First-principles data

Compound & Symmetry & System & Method & Remark & Result \\
\hline
monoclinic HfGe$_2$O$_6$ & C2/c & fluorine replacing oxygen ($\mathrm{F_{O}}$), 8f (0.13, 0.49, 0.95), growth conditions giving the lowest defect formation energy & r²SCAN with HSE06 band edges & further charges may be stable & defect formation energy with E$_F$ halfway between the VBM and CBM 0.27 eV \\
(100) monoclinic La$_5$Au$_2$ surface & C2/c & outermost layer a half layer of La, subsurface La and Au & r2SCAN meta-GGA & - & electron work function 2.9 eV \\
SrSi$_{0.125}$Ge$_{0.875}$O$_3$ & C2/c & substitutionally disordered alloy & HSE06 hybrid DFT & - & computed SOC-corrected band gap 5.35 eV; computed E$_g$^dir 5.47 eV; computed band gap bowing parameter 0.73 eV \\
zinc-blende SiGe & - & germanium-site vacancy ($\mathrm{V_{Ge}}$), compositionally ordered alloy & HSE06 hybrid DFT & v_Ge(-2) can rearrange into a lower defect & μ$_{spin}$(q = -2) 2 μ_B \\